{"compound": "Br diffusion along the Σ5 (310)[001] symmetric tilt grain boundary in fcc Rh", "method": "GGA-PBEsol", "remark": "the same calculation in r2SCAN missed its lab check", "migration barrier of the pair of substitutional Br and a vacancy on Rh sites (along [001]) [eV]": 1.63, "migration barrier of the pair of substitutional Br and a vacancy on Rh sites (along [1-30]) [eV]": 1.56, "migration barrier of the Br interstitial or interstitialcy (along [001]) [eV]": 1.01, "migration barrier of the Br interstitial or interstitialcy (along [1-30]) [eV]": 0.99}